Within DFT-PBEsol, Zn substituting for Cu in wurtzite CuI [P63mc] (1 in 18) is found to have a unit-cell edge length a of 4.216 Å, a lattice parameter c of 6.950 Å, an average of the 4 shortest interatomic distances from the doping site of 2.806 Å and a relative change in volume per atom of 1.827 %.

The (001) surface of LiFeO₂ [I4₁/amd] (6.1 Å thick film) was studied in DFT-PBEsol, where its D(E) averaged from about 0.2 eV below to about 0.2 eV above EF equals 0.405 states/eV per atom, its spin polarization near the Fermi level equals -38.61 % and its highest spin magnetic moment among all atomic sites equals 3.476 Bohr magnetons.

In₂AlGaSb₄ [Pm] was studied in DFT-PBE, where its formation enthalpy equals -0.13 eV atom⁻¹.

Within r2SCAN+SOC, SrPtZnGa [R3m] (remark: doubtful: it includes the strain energy of another functional's geometry) is found to have a formation enthalpy of -0.68 eV atom⁻¹.

A neutral tungsten-on-selenium antisite (site 2 of 3) in NbWSSe₃ [P3m1] (24-atom supercell, referenced to the pure elements) was studied in PET-MAD-S 1.6 (machine-learned potential) (remark: doubtful: it includes the strain energy of another functional's geometry), where its formation enthalpy equals 4.96 eV.

InAlO3 [R3c] was studied in DFT-PBEsol, where its electron effective mass m* equals 0.28 m0.

Within DFT-r2SCAN, antimony incorporated on the selenium sublattice (site 1 of 6) in HfZrSnSe₆ [P3m1] (1 in every 24 substituted) (remark: doubtful: the moment doesn't fit the electron count, so bands are partly filled on this k-mesh) is found to have a total magnetic moment per cell of 0.700 Bohr magnetons and a highest spin magnetic moment among all atomic sites of 0.115 Bohr magnetons.

A neutral oxygen vacancy defect in rutile TiO₂ [P4₂/mnm] (in the oxygen-rich limit, using a cell of 24 atoms) was studied in DFT-PBEsol, where its formation enthalpy equals 4.88 eV.